Calculated properties

## the reaction CH3CH2C(O)CHCHCCHCH* + O* → CH3CH2C(O)CCHCCHCH* + OH* on Mo(110)
RPBE//rev-vdW-DF2 results
E_a relative to separately adsorbed reactants: 1.46 eV

## the reaction Ru(Me-amd)* + H* → Ru* + HMe-amd* on Ru(10-11), HMe-amd: N,N'-dimethylacetamidine, Me-amd: N,N'-dimethylacetamidinate
RPBE//rev-vdW-DF2 results
remark: the saddle is only one stage's, and another may be higher; DFT didn't follow the whole path
E_a relative to separately adsorbed reactants: 1.63 eV